DFT results

Y2AgAuTe (No. 187) by MACE-MPA-0 (machine-learned potential) -> compression modulus 64 GPa